First-principles data

We ran DFT-HSE06 on Ca2MgZn4Al3 (C222) and found that its density of states within about 0.4 eV of the Fermi level is 0.355 states/eV per atom. When a thin film exposing the (010) face of CaAgGe$_{2}$ (thickness t ≈ 8 Å (ordered-cell indices), Cu substitution at the outermost Ag sites) is calculated with DFT-PBEsol, the mean distance to the nearest neighbour is 2.607 Å, the height between the outermost atoms is 6.595 Å and the distance from a replaced site to the nearest atom of the rest of the film is 2.418 Å. We ran HISS on a KLiPdCl$_{6}$(11-20) slab (P312, No. 149) (9.4 Å thin film) and found that its calculated band gap is 1.04 eV. We ran DFT-r2SCAN on an Ag-on-Sn substitution in ordered Sn$_{0.25}$Ge$_{0.75}$Se$_{0.25}$Te$_{0.75}$ (Pm, No. 6) (1 of 4 replaced) and found that its substitution energy is 0.41 eV.